Calculated properties

Ag3CuS2 (I41/a) (+0.8% biaxial strain in the (001) plane) was studied in DFT-PBEsol (remark: doubtful: the result may have an error that comes from the set-up or the analysis), where its mean electron mass equals 0.54 electron masses.

rhombohedral Cd₅S₄Se (R3m, #160) (biaxially strained by +1% in the (0001) plane) was studied in LAK, where its mean electron mass equals 0.16 electron masses.